Computed values

Compound & Space group & Case & Method & Remark & Result \\
\hline
trigonal S$_{6}$Se$_{2}$Sn$_{3}$Ti & P3m1 & Sb at the Sn position (site 3 of 3), 1 out of 12 & rVV10 & doubtful: the moment doesn't fit the electron count, so bands are partly filled on this k-mesh & total spin moment per cell 0.721 μ_B; largest local magnetic moment (spin contribution) 0.082 μ_B \\
trigonal Al$_{5}$As$_{2}$GaP$_{4}$ & P3m1 & neutral Ga antisite on the P site (site 1 of 4), calculated in a cell of 36 atoms & PBEsol & doubtful: the moment doesn't fit the electron count, so bands are partly filled on this k-mesh & total spin moment per cell 1.75 μ_B; largest local magnetic moment (spin contribution) 0.278 μ_B \\
Ga5Al3P8 & Pm & Sn substituting for P (site 1 of 8), 1 in 16 & r2SCAN+rVV10 & doubtful: the moment doesn't fit the electron count, so bands are partly filled on this k-mesh & total spin moment per cell 0.556 μ_B; largest local magnetic moment (spin contribution) 0.102 μ_B \\
ZrAuIn & F-43m & Cd substituting for In, 1 in 8 & LDA & doubtful & total spin moment per cell 0.000 μ_B; largest local magnetic moment (spin contribution) 0.000 μ_B \\
Ba2BiTaO6 & R-3 & Re substituting for Ta, 1 in 4 & GAM & - & total spin moment per cell 1.998 μ_B; largest local magnetic moment (spin contribution) 1.459 μ_B \\
monoclinic MnN$_{4}$H$_{8}$Cl$_{2}$ (bis(hydrazine)manganese(II) chloride) & C2/m & C at the N position, 1 out of 12 & r2SCAN & - & total spin moment per cell 14 μ_B; largest local magnetic moment (spin contribution) 4.436 μ_B \\
C40 chromium disilicide & - & Er at the Cr position, 1 out of 9 & PBEsol+SOC & doubtful & total spin moment per cell 2.163 μ_B; largest local magnetic moment (spin contribution) 2.438 μ_B; maximum magnitude of the site-projected orbital moment 2.846 μ_B \\
beta-zinc diphosphide & - & Br at the Zn position (site 1 of 2), 1 out of 16 & PBEsol+D3(BJ) & doubtful & total spin moment per cell 0.174 μ_B; largest local magnetic moment (spin contribution) 0.018 μ_B \\
trigonal CsMo$_{2}$O$_{8}$V & P$\bar{3}$ & Nb at the Mo position, 1 out of 6 & PBEsol+SOC & - & total spin moment per cell 4.999 μ_B; largest local magnetic moment (spin contribution) 1.372 μ_B; maximum magnitude of the site-projected orbital moment 0.044 μ_B \\
M-type gadolinium tantalate & C2/c & Ir at the Ta position, 1 out of 4 & r2SCAN-L & doubtful: the run may have ended in a false, metastable or unconverged electronic or spin state & total spin moment per cell 28 μ_B \\
K2FeO6I & Fm-3m & neutral Fe vacancy, 40-atom cell & LDA & not the ground state; doubtful: the moment doesn't fit the electron count, so bands are partly filled on this k-mesh & total spin moment per cell 17.89 μ_B; largest local magnetic moment (spin contribution) 3.951 μ_B \\
orthorhombic As$_{2}$S$_{5}$ (arsenic(V) sulfide) & Fdd2 & Cl at the S position (next to 2 As), 1 out of 30 & r2SCAN & - & total spin moment per cell 1 μ_B; largest local magnetic moment (spin contribution) 0.376 μ_B \\
rhombohedral CdCN$_{2}$ (cadmium cyanamide) & R$\bar{3}$m & Ir at the Cd position, 1 out of 8 & LDA & doubtful & total spin moment per cell 0.182 μ_B; largest local magnetic moment (spin contribution) 0.041 μ_B \\
orthorhombic BaTiO$_{3}$ (barium titanium oxide) & C222$_{1}$ & Y at the Ba position (site 1 of 2), 1 out of 6 & AM05 & doubtful & total spin moment per cell 0.002 μ_B; largest local magnetic moment (spin contribution) 0.001 μ_B \\
rhombohedral CdHgS$_{2}$ & R3m & Cu at the Hg position, 1 out of 7 & PBEsol & doubtful & total spin moment per cell 0.399 μ_B; largest local magnetic moment (spin contribution) 0.103 μ_B \\
tetragonal Cs$_{4}$CuO$_{2}$RbSe & P4/mmm & Ba at the Rb position, 1 out of 4 & r2SCAN & - & total spin moment per cell 0.992 μ_B; largest local magnetic moment (spin contribution) 0.012 μ_B \\
Bi$_{2}$F$_{12}$Zn & - & neutral vacancy on the F sublattice (site 1 of 6) in a sheet, calculated in a cell of 30 atoms & BEEF-vdW & doubtful: the moment doesn't fit the electron count, so bands are partly filled on this k-mesh & total spin moment per cell 0.500 μ_B; largest local magnetic moment (spin contribution) 0.097 μ_B \\
zinc-blende GaP & F-43m & Ag substituting for Ga, 1 in 27 & LDA & doubtful: the moment doesn't fit the electron count, so bands are partly filled on this k-mesh & total spin moment per cell 0.742 μ_B; largest local magnetic moment (spin contribution) 0.085 μ_B \\
monoclinic Ca$_{7}$CuO$_{12}$Pt$_{2}$ & C2 & Cl at the O position (site 3 of 6), 1 out of 24 & PBEsol & - & total spin moment per cell 1 μ_B; largest local magnetic moment (spin contribution) 0.535 μ_B \\
monoclinic Al$_{7}$As$_{7}$InP & Cm & neutral vacancy on the As sublattice (site 4 of 5), calculated in a cell of 32 atoms & DD-RSH-CAM & doubtful & total spin moment per cell 0.500 μ_B; largest local magnetic moment (spin contribution) 0.043 μ_B \\
monoclinic AlB$_{2}$BiO$_{6}$ & C2 & Cd at the Al position, 1 out of 4 & PBEsol & - & total spin moment per cell 1 μ_B; largest local magnetic moment (spin contribution) 0.167 μ_B \\
cubic AuIn$_{2}$ & Fm$\bar{3}$m & Ru at the In position, 12.5% Ru substitution & PBEsol & doubtful & total spin moment per cell 1.455 μ_B \\
monoclinic HfMgO$_{6}$Y$_{2}$ & P2$_{1}$/c & neutral vacancy on the Y sublattice, calculated in a cell of 40 atoms & PBEsol & - & total spin moment per cell 3 μ_B; largest local magnetic moment (spin contribution) 0.472 μ_B \\
gamma′-Ni3Al & Pm-3m & Sb substituting for Al, 1 in 8 & PBEsol & doubtful & total spin moment per cell 4.086 μ_B \\
MgFeCo3O8 & R-3m & neutral O vacancy (4-fold site), 26-atom cell & HSE12s & - & total spin moment per cell 10 μ_B; largest local magnetic moment (spin contribution) 4.052 μ_B \\
cubic Mg$_{3}$O$_{4}$Zn & P$\bar{4}$3m & Cu at the Zn position, 1 out of 4 & revTPSS & - & total spin moment per cell 1 μ_B; largest local magnetic moment (spin contribution) 0.615 μ_B \\
trigonal Mn$_{3}$Se$_{4}$Te$_{2}$ & P3m1 & neutral Te antisite on the Se site (site 1 of 4), calculated in a cell of 36 atoms & HSE06 & doubtful: the k-mesh, or the interpolation on it, may be too coarse & total spin moment per cell 37.11 μ_B \\
Sb$_{2}$SeTe$_{2}$ & - & neutral Te antisite on the Sb site (next to 2 Se and 4 Te) in a sheet, calculated in a cell of 20 atoms & mTASK & doubtful: the moment doesn't fit the electron count, so bands are partly filled on this k-mesh & total spin moment per cell 0.555 μ_B; largest local magnetic moment (spin contribution) 0.167 μ_B \\
triclinic Cs$_{2}$HSbSn & P$\bar{1}$ & Si at the Sb position, 1 out of 6 & PBE0 & - & total spin moment per cell 1 μ_B; largest local magnetic moment (spin contribution) 0.182 μ_B \\
orthorhombic Hf$_{2}$N$_{4}$Zr & Cmcm & neutral vacancy on the N sublattice (next to 3 Hf and 2 Zr), calculated in a cell of 42 atoms & r2SCAN+D3(BJ) & doubtful & total spin moment per cell 0.108 μ_B; largest local magnetic moment (spin contribution) 0.005 μ_B \\
cubic gallium(III) nitride & - & Pt at the Ga position, 1 out of 27 & r2SCAN+rVV10 & - & total spin moment per cell 3 μ_B; largest local magnetic moment (spin contribution) 1.125 μ_B \\
rhabdophane-type lanthanum orthophosphate & - & Sn at the P position, 1 out of 6 & LDA & - & total spin moment per cell 0.976 μ_B; largest local magnetic moment (spin contribution) 0.103 μ_B \\